Q: What does PBEsol on HSE06 geometries give for a Ga-on-As antisite defect adjacent to an interstitial H atom ($\mathrm{Ga_{As}}$–$\mathrm{H_{i}}$) in cubic gallium arsenide (charge 0, spin 1/2, about Cs symmetry, nucleus: Ga with 3 As at 2.43 to 2.45 Å, 1 Ga at 2.57 Å and 1 H at 2.74 Å, 2.57 Å from the atom with the most spin) (remark: the isotropic part lacks core polarization)?
A: The A$_{iso}$(⁶⁹Ga) is 254 MHz and the anisotropic part (A∥ − a$_{iso}$)/2 of the ⁶⁹Ga hyperfine interaction is 48.1 MHz.

Q: What does HSE06 give for S replacing N adjacent to a vacant Ga site ($\mathrm{S_{N}}$–$\mathrm{Va_{Ga}}$) in wurtzite gallium nitride (charge 0, spin 1, about C1 symmetry, nucleus: Ga with 4 N at 1.93 to 1.97 Å, 1.93 Å from the atom with the most spin) (remark: the isotropic part lacks core polarization)?
A: The A$_{iso}$(⁶⁹Ga) is -47.7 MHz and the anisotropic part (A∥ − a$_{iso}$)/2 of the ⁶⁹Ga hyperfine interaction is 0.43 MHz.

Q: What does DD-PBE0 on HSE06 geometries give for Pb replacing Ga ($\mathrm{Pb_{Ga}}$) in monoclinic gallium(III) oxide (charge 0, spin 1/2, on the Ga site with 6 O at a mean 2.00 Å, about Cs symmetry, nucleus: Ga with 6 O at 1.92 to 2.10 Å, 5.49 Å from the atom with the most spin, mean of 2 alike) (remark: this charge is never the stable one; the isotropic part lacks core polarization)?
A: The A$_{iso}$(⁶⁹Ga) is 13.4 MHz and the anisotropic part (A∥ − a$_{iso}$)/2 of the ⁶⁹Ga hyperfine interaction is 0.18 MHz.

Q: What does DD-PBE0 on HSE06 geometries give for W replacing In adjacent to a vacant Ga site ($\mathrm{W_{In}}$–$\mathrm{Va_{Ga}}$) in IGZO (InGaZnO$_4$) (space group P2/m) (Ga and Zn ordered in rows, charge -1, spin 1/2, on the In site with 6 O at a mean 2.19 Å, about C1 symmetry, nucleus: Ga with 5 O at 1.79 to 2.14 Å, 3.62 Å from the atom with the most spin) (remark: sensitive to the k-mesh; the isotropic part lacks core polarization)?
A: The A$_{iso}$(⁶⁹Ga) is 24.1 MHz and the anisotropic part (A∥ − a$_{iso}$)/2 of the ⁶⁹Ga hyperfine interaction is 1.61 MHz.